{"compound": "Cu2SiTe3", "space_group": "Cc", "method": "an optimally tuned hybrid (PBE-based)", "SR exact-exchange weight from optimal tuning [%]": 24.5, "⟨r²⟩ − ⟨r⟩² of the Wannier function used for tuning [Å²]": 5.00}
{"compound": "ordered Mg0.75Zn0.25S", "space_group": "Pmn21", "system": "temperature: 300", "method": "Boltzmann equation in r²SCAN+rVV10", "isotropic average of the lattice thermal conductivity tensor at 300 K (Boltzmann transport, r2SCAN meta-GGA) [W m⁻¹ K⁻¹]": 13.53, "lowest directional κL at 300 K (r2SCAN, phonon BTE) [W m⁻¹ K⁻¹]": 12.15, "κL anisotropy (max/min) at 300 K from the r²SCAN phonon BTE": 1.19, "r2SCAN Boltzmann-equation mean phonon linewidth relative to frequency at 300 K [%]": 0.84, "relative coherence contribution to the lattice thermal conductivity at 300 K (BTE, r2SCAN) [%]": 1.47}
{"compound": "Zn4Ni", "space_group": "P213", "method": "r2SCAN", "magnetic moment [μB per atom]": 0.00}
{"compound": "TlMoO2(PO4)", "space_group": "Fddd", "method": "r²SCAN, from the elastic constants", "compressional wave speed in the polycrystal [km/s]": 3.78, "shear-wave speed in the polycrystal [km/s]": 2.04, "Debye temperature (TD) derived from the elastic tensor [K]": 271}
{"compound": "NdCdGa", "space_group": "P63mc", "method": "r2SCAN", "B0 [GPa]": 67}
{"compound": "SnGaCa", "space_group": "P63/mmc", "method": "the Boltzmann equation for a metal (r²SCAN, scaled by Ziman's formula, with PBEsol's spin-orbit correction)", "Ziman resistivity ρe-ph at T = 77 K [μΩ-cm]": 8.48}
{"compound": "Mn2GeS4", "space_group": "Pnma", "method": "r2SCAN", "calculated density [g/cm³]": 3.64, "E_compound − E_competing phases [meV per atom]": -2, "E_coh per atom [eV per atom]": 3.98, "experiment": "density = 3.59 g/cm³ (olivine, X-ray density)"}
{"compound": "NiSi2", "space_group": "Fm-3m", "method": "r2SCAN", "modulus of rigidity (G) [GPa]": 58.2, "modulus of elasticity [GPa]": 156}
{"compound": "Nb2InS4", "space_group": "Imm2", "method": "G0W0@r²SCAN", "Fermi-level band narrowing in r2SCAN-based single-shot GW [%]": -7, "occupied bandwidth from G₀W₀ on top of r²SCAN [eV]": 7.19, "G_0W_0(r²SCAN) QP spectral weight Z at the Fermi energy": 0.641}
{"compound": "AcPt2In4", "space_group": "Pnma", "method": "PBEsol", "B0 [GPa]": 97}
{"compound": "pyrite-type ZnSe2", "method": "Boltzmann equation in r²SCAN", "relative coherence contribution to the lattice thermal conductivity at 300 K (BTE, r2SCAN) [%]": 21.44, "κL anisotropy (max/min) at 300 K from the r²SCAN phonon BTE": 1.00, "lowest directional κL at 300 K (r2SCAN, phonon BTE) [W m⁻¹ K⁻¹]": 1.43, "r2SCAN Boltzmann-equation mean phonon linewidth relative to frequency at 300 K [%]": 5.67, "mean phonon thermal conductivity at 300 K calculated with the r2SCAN functional [W m⁻¹ K⁻¹]": 1.43}
{"compound": "Ta2CaLiO6F", "space_group": "Imma", "method": "r2SCAN", "atomic volume [Å³/atom]": 12.6}